Computed values

With VASP (PBEsol with hybrid band edges), we obtain for Ge:Ga ([Ga] = 10^20.5 cm⁻³) grown at 800 °C (remark: in holes, at the solubility limit) a common logarithm of the doping limit per cubic centimetre of 20.58.